First-principles data

- MgSbSe2Br (C2/m): r²SCAN average electron effective mass 0.34 m₀
- CsRbN3I (P4212): HSE volume per atom 29.5 Å³ per atom
- ZnLa2 (P4/mmm, #123): GGA-PBEsol volume per atom 28.1 Å³ per atom
- hcp Ru, uniaxial [0001] strain of +1.5%: N12 electronic density of states near the Fermi level (within about 0.2 eV) 0.854 states/eV per atom, average Fermi velocity 6.245 10⁵ m/s, uniaxial stress (tension positive) 8.297 GPa
- YCr2SiP (I4mm): r2SCAN+rVV10 (remark: not the ground state) formation enthalpy -0.66 eV atom⁻¹
- Bi2ZrO5 (Cmc21): DD-RSH-CAM computed minimum vertical band gap 4.642 eV
- ScZrRu2 (Fm-3m, #225): PBEsol+DMFT long-time d-shell moment in the paramagnet (maximum over sites) 0.055 μB, largest instantaneous d-shell moment m_inst 1.441 μB, quasiparticle mass renormalisation 1.059
- Cd3Zn2Se2Te3 (Imm2), -1% biaxial strain in the (010) plane: r²SCAN wavenumber of the lowest-lying optical phonon at the Brillouin zone centre (negative if imaginary) 26.75 cm-1